Si3P4 (P6_3) by r²SCAN+D3(BJ) (remark: doubtful: it includes the strain energy of another functional's geometry) => formation enthalpy 0.06 eV per atom
Cd3SiTe (Pmmm) by MACE-MPA-0 (machine-learned potential) (remark: doubtful: it relaxed to a cell whose proportions differ from the given one's by over 8%) => formation enthalpy 0.13 eV per atom
Cd4S2SeTe (P4mm) by rev-vdW-DF2 => formation enthalpy -0.46 eV per atom
Au3In3N2Bi2 (P4mm) by PET-OMat-S (machine-learned potential) => formation enthalpy 0.48 eV per atom